## C₆H₈N₂ (space group P2₁/c, no. 14), under 4.5 GPa pressure
GW (G₀W₀@r2SCAN) results
computed direct band gap: 4.870 eV

## SO2 (space group Aea2), at 1 GPa
evGW0@r2SCAN results
computed direct band gap: 7.707 eV

## Ba4Al2Ge2AsP (space group Pm)
PBEsol results
remark: doubtful: the gap is so narrow that the bands may be crossed or inverted
computed direct band gap: 0.213 eV

## Na₂Nb₂OSe₃ (space group P3m1, no. 156)
HSE06 results
computed direct band gap: 1.377 eV
reciprocal of the direction-averaged inverse hole effective mass: 0.602 mₑ

## La₃Li₃Pd₂PtSi₃ (space group Imm2, no. 44), fixed Li₃Sc₃Pd₂PtSi₃ cell
r2SCAN results
computed direct band gap: 0.503 eV

## CdCu₄HgSe₄Sn₂Te₄ (space group Amm2, no. 38), fixed Cu₄ZnHgSn₂Se₄Te₄ cell
HSE06 results
computed direct band gap: 0.344 eV

## KC2N2I (space group C2/m), +2% uniaxial strain along [010]
HSE06 results
computed direct band gap: 6.125 eV

## AuGeInS₂Se₂ (space group C2, no. 5)
HSE06 results
computed direct band gap: 1.788 eV

## SrCaCu4O4 (space group I-4m2), +4.5% shear strain between [100] and [001]
HSE06 results
remark: doubtful: the cells may differ in a second way, such as a distortion that only some of them made, so their differences needn't come from the stated change
computed direct band gap: 2.994 eV
reciprocal of the direction-averaged inverse hole effective mass: 3.493 mₑ
strain-induced change in total energy: 1.812 meV atom⁻¹
shearing stress: 1.354 GPa

## BeZn5Te6 (space group P3m1)
HSE06 results
computed direct band gap: 2.434 eV

## C₂H₈ClN₅O (space group P1̄, no. 2), uniaxially strained by -1.5% along [001]
SCAN0 results
computed direct band gap: 6.899 eV

## ZnS (zinc monosulfide) (space group P6₃mc, no. 186)
PBEsol results
computed direct band gap: 2.094 eV
experimental value: ZnS (sphalerite, F-43m): band gap = 3.8 eV (p-type)

## tetragonal scheelite bismuth vanadium tetraoxide (space group I4₁/a, no. 88), uniaxially strained by -3% along [001]
r2SCANh results
computed direct band gap: 3.275 eV

## C₃Si₂ (space group C2/m, no. 12), uniaxially strained by -1% along [100]
HSE06 results
computed direct band gap: 2.510 eV

## C₄H₆I₂N₂Zn (space group Cmcm, no. 63), under 2 GPa pressure
GLLB-SC results
computed direct band gap: 5.691 eV

## AsKSe₃ (space group Immm, no. 71)
HSE06 results
computed direct band gap: 1.144 eV

## B₂F₂O₃Sn (space group P31m, no. 157)
WC results
computed direct band gap: 4.680 eV

## C₁₆H₁₀HgN₄O₂ (space group P1̄, no. 2), under 3 GPa pressure
r2SCAN+D3(BJ) results
computed direct band gap: 1.708 eV

## Bi₄Br₃Ca₄IO₈ (space group Cm, no. 8)
LAK results
computed direct band gap: 3.948 eV

## CHf₂N₄ (space group P3̄m1, no. 164)
r2SCAN0 results
computed direct band gap: 4.828 eV

## Cs₂H₂SSe (space group P1̄, no. 2), under 1.5 GPa pressure
HSE06 results
computed direct band gap: 3.955 eV
reciprocal of the direction-averaged inverse hole effective mass: 0.846 mₑ
50th-percentile optical transition energy: 8.783 eV

## Tl2GeI4 (space group I4/mmm), on the lattice of Cs2GeI4
evGW0@r2SCAN results
computed direct band gap: 1.524 eV

## WMoS3Se, sheet, +1% uniaxial strain in its plane, at right angles to a shortest lattice vector
HSE06 results
computed direct band gap: 2.100 eV
reciprocal of the direction-averaged inverse hole effective mass: 0.431 mₑ
strain-induced change in total energy: 1.291 meV atom⁻¹
2D uniaxial stress σ (positive in tension): 1.389 N/m

## C₃H₃IO₂ (space group Cmce, no. 64), under 0.5 GPa pressure
HSE06+D3(BJ) results
computed direct band gap: 3.640 eV

## Pb₄Se₅Sn (space group R3̄m, no. 166), uniaxially strained by -1.2% along [11̄00]
HSE06 results
computed direct band gap: 0.544 eV

## Au₂Ba₂LuScTe₆ (space group C2/m, no. 12)
HISS+SOC results
computed direct band gap: 1.219 eV
reciprocal of the direction-averaged inverse hole effective mass: 0.244 mₑ

## C₂N₂O₂Sn (space group P1̄, no. 2)
DD-r2SCANH results
computed direct band gap: 5.799 eV

## PbMgS2 (space group Pmmn)
HSE06 results
computed direct band gap: 2.496 eV

## palmierite-type Ba₃Nb₂O₈ (space group R3̄m, no. 166), biaxial ε∥ = -0.5%, (0001) plane
PBEsol results
computed direct band gap: 4.717 eV

## AlGeO₆Ta (space group P4₂nm, no. 102), uniaxially strained by +1% along [001]
r2SCAN results
computed direct band gap: 2.506 eV

## Pb₅S₅SnTe (space group P3m1, no. 156), biaxial ε∥ = -1.5%, (0001) plane
r2SCAN+rVV10 results
remark: doubtful: the gap is so narrow that the bands may be crossed or inverted
computed direct band gap: 0.778 eV

## C₅H₁₀N₂O₇P₂ (space group P1̄, no. 2), under 6 GPa pressure
r2SCAN0 results
computed direct band gap: 7.156 eV